Computed values

Crystal; Symmetry; System; Method; Remark; Result
La1 Pd2 Sb2; P4/nmm, no. 129; neutral vacancy on the antimony sublattice (5-fold site), 30-atom supercell, referenced to the pure elements; PET-MAD-S 1.6 (machine-learned potential); -; defect formation energy 2.51 eV
C2 Ge1 Si2 Sn1; P3m1, no. 156; (11-20) slab, slab thickness = 6.9 Å; DFT (LDA); -; electron affinity 4.48 eV
rock-salt KCl; Fm-3m; neutral Cl vacancy, 32-atom cell, Cl-rich; SevenNet-0 (machine-learned potential); -; defect formation energy 2.65 eV
Al1 As3 Ga5 P3; P1, no. 1; neutral arsenic-on-phosphorus antisite (site 1 of 3), 36-atom simulation cell; DFT-PBEsol; -; "mean outward shift of the defect site's first shell of neighbours 0.064 Å; largest shift of a host atom 0.069 Å"
tetragonal diplatinum silicide; -; (100) slab, slab thickness = 9.9 Å; DFT-PBEsol; doubtful: it includes the strain energy of another functional's geometry; surface energy 1.98 J/m²
AlNbO4; Pbcn; (010) surface, 11.3 Å film; MACE-MPA-0 (machine-learned potential); -; surface energy 0.87 J/m²
As4 Ga2 In3 P1; Imm2, no. 44; (100) slab, slab thickness = 6.3 Å; DFT-PBE; -; ionization potential 4.91 eV
InGaAlAs3; P3m1; (11-20) surface, 8.2 Å film; r2SCAN+rVV10; doubtful: it includes the strain energy of another functional's geometry; surface energy 0.77 J/m²
hafnium oxide (HfO2); Pca21, no. 29; (100) slab, slab thickness = 5.2 Å; AM05; doubtful: it includes the strain energy of another functional's geometry; surface energy 1.35 J/m²
MnI2; P-3m1; sheet, 3 layers; rev-vdW-DF2; not the ground state; largest spin moment on one atom 4.340 μB
Ge1 Si1 Sn1; P3m1, no. 156; bismuth-on-tin substitution (next to 4 Si), site fraction 1/8; DFT-r2SCAN; -; density of states within about 0.4 eV of the Fermi level 0.190 states/eV per atom
Mo2 S2 Se1 Te1; Cm, no. 8; 2D sheet, 1-layer slab; PBE+D3(BJ); -; energy of formation -0.60 eV per atom